Cl/Si(100) at a coverage of 10.2 nm⁻² (substrate initially bare with p(2×2) buckled dimers), recoil ejection of Si from the surface, kick along the outward normal to the Si atom and not to its ligands, which has 1 Si-Si and 3 Si-Cl bonds to the surface or its ligands and lies 1.03 Å below the highest atom, 1.18 nm² cell at 0 K; r2SCAN meta-GGA; length of its Si-Si bond to the surface or its ligands (before the kick): 2.38 Å; mean length of its Si-Cl bonds to the surface or its ligands (before the kick): 2.04 Å; average net atomic charge (Bader) per Cl atom bonded to it before the recoil is applied: -0.72 e